Simulation summary

DFT (r2SCAN) predicts that Re on Ru's site in amorphous Ru72B28 (mean over sites) (remark: this method missed its lab check; a learned potential made the glass; sites were chosen for an easy hop of the host's atom) has an E_a(vacancy hop) − E_a(Ru self-hop), from barrier difference minus vacancy binding of 0.24 eV.
r2SCAN on r2SCAN+rVV10 geometries gives a C atom (bonded to H, N and C; one of 2 alike) of intact adsorbed pyridine on In0.5Ga0.5As(110) (clean surface) (coverage 0.69 per nm²) (remark: the alloy is an ordered stand-in) a net Bader charge of the carbon atom in the ground state of 0.50 e.
DFT-PBEsol predicts that the band of the symmetric Rh-O stretch of O bonded to C and three Rh (mixed with the skeletal bend at Rh bonded to O and 9 Rh; one mode per cell) at the reacting site before the step OMe* + H* → MeOH (earlier: MeOH dissociates at a bond to H) on bare Rh(111) (1.0 nm² cell) (remark: not checked against measurements) has a surface-normal component of the infrared intensity per cell of 0.7 km/mol.
hybrid DFT (HSE06) predicts that Al at the Si position paired with Al at the Si position in 3C-SiC (F-43m) (in its lowest form at each charge) (remark: not checked against measurements) has a ΔE^f (q = -1, E_F = E_v, hydrostatic, ΔV/V_0 = -1.5%) of 164 meV, a ΔE^f (q = -1, E_F = E_v, hydrostatic, ΔV/V_0 = +1.5%) of -163 meV, a formation energy relative to the unstrained crystal at -2% biaxial strain in the (001) plane, most stable orientation, defect charge -1, Fermi energy at the valence band edge of 61 meV, a formation energy relative to the unstrained crystal at +2% biaxial strain in the (001) plane, most stable orientation, defect charge -1, Fermi energy at the valence band edge of -520 meV, a change in defect formation energy at -1% strain under uniaxial stress along [110] for charge state -1, most favorable orientation, Fermi level at the VBM of -77 meV and a change in defect formation energy at +1% strain under uniaxial stress along [110] for charge state -1, most favorable orientation, Fermi level at the VBM of -137 meV.
r2SCAN-D4//ωB97X-D3(BJ) gives RuF5 + HCOOH → Ru(HCOO)F4 + HF (gas-phase protonolysis) (remark: the same calculation in ωB97M-V missed its lab check on activation energies) a H(TS) − H(separated reactants) at 298 K on the quartet path of -66.1 kJ mol⁻¹.
RPBE ΔSCF on r2SCAN+rVV10 geometries gives a C atom (bonded to 3 H and O) of intact adsorbed Hf(MeCp)2Me(OMe) on uncovered (110) face of molybdenum (coverage 0.65 per nm²) (remark: its lab check passed, but had no case like this; partly dissociated, with a bond stretched by over 18%; at best metastable, as a reacted form is lower) an E_B(C 1s) (E_F = 0, calibrated to one experimental line) of 286.39 eV.
HSE06//r2SCAN+rVV10 gives a-Si3N4 with F and NH in a rearranged structure, after N → 3 F exchange at 1.7 N per nm² (1.16 nm² cell) (remark: a rebuilt layer, which a real surface needn't reach; one patch of a glass that a learned potential made) a vacuum-level shift ΔE_vac from the unmodified surface, with the slab-interior potential as reference of 0.60 eV.
HISS predicts that Si on Hf's site next to interstitial H in monoclinic HfO2 (P21/c) (net spin 1 μB at charge 0 and 0 μB at charge -1) (remark: one charge is never the lowest (negative U); one vibration describes it poorly; the host also self-traps holes; such barriers missed their lab check, and real ones can be far lower) has a Marcus-theory energy barrier to hole capture, initial charge -1 of 0.00 eV.
HSE06 on r2SCAN+rVV10 geometries gives Be/Ge co-substituted AlN in the layered hexagonal phase, kept flat, with cation-site fractions of 4.17% and 4.17%, respectively (stress-free, one quasi-random Al44Be2Ge2N48 cell) (remark: this method missed its lab check) a calculated energy band gap (counting any defect levels) of 4.19 eV.
transition-state theory with Eckart tunneling on PBE0-D3(BJ)//ωB97X-D3(BJ) gives the gas-phase protolysis MoO2(acac)2 + (CH3)3CNH2 → MoO2((CH3)3CNH)(acac) + Hacac (Hacac: acetylacetone (enol), acac: acetylacetonate) (remark: the same calculation in ωB97M-V missed its lab check on rates) a log10 of the high-pressure-limit rate constant (cm³ molecule⁻¹ s⁻¹) at 100 °C of -18.1, a log10 of the high-pressure-limit rate constant (cm³ molecule⁻¹ s⁻¹) at 200 °C of -17.8, a log10 of the high-pressure-limit rate constant (cm³ molecule⁻¹ s⁻¹) at 300 °C of -17.5 and a log10 of the high-pressure-limit rate constant (cm³ molecule⁻¹ s⁻¹) at 400 °C of -17.3.
LC-ωPBE + transition-state theory with a kT/h prefactor predicts that an In dangling bond (back-bonded to two P and one O) near the Al2O3/In-terminated InP(001) interface (0.4 Å into the InP from interface 2, the lower cation-terminated (001) face of InP against Al2O3, total charge 0, reaction: In• + HCl → In-Cl + H) (remark: one path at one site in one model; the dangling bond's spin starts on another atom; the released atom ends up bonded, not free; may include a change elsewhere in the stack; not checked against measurements) has a log10 of the reverse-reaction rate per second with zero-point vibrational energy correction, 125 °C of -9.0 and a log10 of the reverse-reaction rate per second with zero-point vibrational energy correction, 400 °C of 0.2.
DFT (r2SCAN) predicts that a single silicon vacancy near the boundary between SiO2 and (001) Si0.5Ge0.5 epitaxially strained to Si (0.6 Å into the amorphous SiO2 from interface 1, at a site bonded to 1 Ge + 2 O + 1 Si) (remark: one site in one model; its rebonding leaves an atom further out short of a bond; not converged with the cell's size; the same calculation in HSE06 missed its lab check) has an effective correlation energy U_eff at charge state -1 of 0.57 eV.
RPBE on r2SCAN geometries predicts that interstitial Rh in hexagonal NbSi2 (P6222) (remark: not checked against measurements) has a Rh defect formation energy (reference: elemental bulk Rh) of 1.86 eV.
rev-vdW-DF2 predicts that the decomposition of adsorbed Rh(CH2CHCH2)(CO)2 to adsorbed Rh(CO)2 and CH2CHCH2 over Al/Rh-terminated RhAl(110) with 15.8 preadsorbed rhodium atoms per square nanometer (1.01 nm² cell) (remark: this method missed its lab check on clean surfaces' barriers; the saddle is mainly another motion than the bond's breaking; it binds differently on the clean surface) has a TS energy shift, covered minus clean surface, gas-referenced of 0.02 eV.
ωB97M-V/SMD//B3LYP-D4 gives the third transition state in the aqueous cleavage of the Si-O bond of Si(CH3)F2-OSiH3 (a cluster model of a low-k organosilicate) by HF with H3O⁺ (3 further explicit waters, etchant at 1 mol/L, its parts already together, associative path; at this point: Si-O breaks) a Si–O(leaving group) Wiberg bond index of 0.25, an IAO-derived charge of the silicon center of 1.95 e and an IAO atomic charge on the departing O atom of -0.86 e.
DFT (r2SCAN) predicts that Zn diffusion by exchange with a vacancy in cubic IrAl (Pm-3m) (on Al's site, paired with a vacancy of Al) has a Q_B(Zn, TS) from Bader charge analysis of 0.62 e, a local magnetic moment on Zn in the transition state of 0 μB, a relaxation volume at the saddle point of 0.3 Å3, a shortest Zn–Ir separation in the transition-state geometry of 2.59 Å and a shortest Zn–Al separation in the transition-state geometry of 2.96 Å.
HSE06-D3(BJ)//r2SCAN+rVV10 predicts that the etch step (*Si)2(*SiH)SiF + HF(g) + H2O(g) → (*Si)(*SiH)SiF2 + *SiH + H2O(g) (HF breaking the Si-Si back bond, with H2O as the proton's relay; doped with P; P in place of a subsurface Si, two bonds from the site) on Si(100)-(2×1), with one H on each dimer atom (1.18 nm² cell) (remark: r2SCAN+rVV10 missed its lab check on barriers; for very heavy doping, and the dopant's effect is uncertain by about 0.1 eV) has an E_a,rev (from adsorbed products) of 0.96 eV.
PBEsol on HSE06 geometries predicts that Al at the Si position paired with P at the Si position in sinoite (Si2N2O) (charge -1, spin 1/2, about C1 symmetry, nucleus: Si with 1 O at 1.62 Å and 3 N at 1.71 to 1.73 Å, 2.98 Å from the atom with the most spin) (remark: this charge is never the stable one) has a Voronoi atomic spin population ρ of 0.009 electrons.
r2SCAN+rVV10 gives an F atom (in F5Mo; bonded to Mo; one of 5 alike) of the adsorbed product of the step MoF6 → MoF5* + F* on uncovered (111) face of platinum (coverage 0.94 per nm²) (remark: the program warned about the relaxation's electronic state; the product may have lower forms) a F-Mo bond distance of 1.84 Å and a perpendicular height above the outermost heavy atom of the adsorbate-free substrate of 4.4 Å.
r2SCAN+rVV10//rev-vdW-DF2 gives the reaction Zr(CH3CH(CH2)CH3)CpCl2* + H* → ZrCpCl2* + CH3CH(CH3)CH3* on Al-terminated D023-ZrAl3(110) (remark: the same calculation in rev-vdW-DF2 missed its lab check) an activation barrier from reactants adsorbed at infinite separation of 0.72 eV.
DFT (r2SCAN) predicts that an O atom (bonded to 2 Ga and 1 Zn; 3.16 Å from the defect) at an O vacancy (charge +2; the missing O was bonded to 2 Ga and 1 Zn; nearest metals Ga at 2.0 Å, Ga at 2.4 Å, Zn at 2.9 Å, Ga at 3.0 Å and Zn at 3.7 Å) in a-GaZnO (Ga:Zn = 2:1) (remark: not checked against measurements; a learned potential made the glass; includes a lasting rearrangement of the glass; without the cell's charged background, about 0.2 eV higher per unit of positive charge; with the core hole its sign may differ) has a ΔE_B(O 1s, initial state) with respect to the pristine-film O average of 0.22 eV and an initial-state O 1s core-level shift (CLS) from the same atom's binding energy in the pristine structure of 0.48 eV.
PW6B95-D3(BJ)//ωB97X-D3(BJ) gives the bimolecular gas-phase abstraction step NH2 + Pt(CH3)2(CO)2 → NH3 + Pt(CH2)(CH3)(CO)2 (remark: the same calculation in ωB97M-V missed its lab check on activation energies) an activation enthalpy at 298 K relative to the separated reactants on the doublet surface of 18.5 kJ mol⁻¹.
HSE06 on r2SCAN geometries predicts that a Ga atom (bonded to 4 O; to 5 O without the defect; 3.54 Å from the defect) at interstitial H (charge +1; as a hydroxyl; nearest metals Ga at 2.4 Å, In at 2.6 Å, In at 2.7 Å, In at 2.8 Å and In at 3.1 Å) in a-InGaO (In:Ga = 3:1) (remark: such values missed their lab check; a learned potential made the glass; the sign means little, as η is near 1) has a C_Q(⁷¹Ga) of -9.4 MHz.
rev-vdW-DF2 gives RuF5 on Al-terminated RuAl(100) with a preadsorbed CH3CH(CH2)CH3 density of 2.8 × 10¹⁴ cm⁻² (1.07 nm² cell) (remark: it may split as it lands) a nearest surface Al distance from adsorbate Ru of 2.72 Å, a shortest bond from adsorbate Ru to surface Ru of 3.07 Å, a nearest surface Al distance from adsorbate F of 1.78 Å and a longest Ru–F bond in the adsorbed species of 2.10 Å.